DFT results

RPBE + transition-state theory with r2SCAN vibrations predicts that the Pt vacancy on the Pt-terminated (101) surface of I4/mmm Pt2Si (ideal surface with the energetically preferred termination) (remark: the same calculation in r2SCAN missed its lab check on pure metals' adatoms; this ideal face wouldn't be stable in equilibrium) has a log10[Dd (cm²/s)] across [010] at T = 300 °C of -10.8.

r2SCAN + transition-state theory with r2SCAN vibrations predicts that Ni-Si divacancy in NiSi (space group Pnma) (remark: this method missed its lab check on diffusion in compounds) has a log10 Dd ∥ a (defect diffusivity in cm²/s, T = 300 °C) of -10.8.